DFT results

formula & symmetry & system & method & result \\
\hline
monoclinic W$_{2}$VN$_{3}$ & Cm & in the TaW$_{2}$N$_{3}$ lattice & HISS+SOC & calculated band gap 0.00 eV \\
tetragonal PtRh$_{2}$W$_{3}$ & P4/mmm & - & OFR2 & volume 14.7 Å³ per atom \\